DFT results

Formula; Space group; Theory; Formation energy referenced to the Fm-3m phases of LiCl and NaCl [meV atom⁻¹]
NaLiCl2; P4/mmm; PET-OMAD-S (machine-learned potential); 38.85